DFT results

When a ferroelectric Pca2_1 Hf0.5Zr0.5O2(001) film sandwiched between Mo(110) electrodes under short-circuit conditions (8 cation planes thick, ordered alloy, bcc Mo strained to fit the film, abrupt single-domain model, polarization counted from cubic fluorite, polarized from bottom to top, with one O vacancy between cation planes 7 and 8 from the bottom, on a site that is fourfold in the bulk, one per 79 Å², neutral cell, planes counted from the interface that the polarization points away from) is calculated with r²SCAN+rVV10 (remark: not checked against measurements), the defect-induced band shift relative to the Fermi level in cation plane 7 is 0.13 eV and the defect-induced band shift relative to the Fermi level in cation plane 8 is 0.15 eV.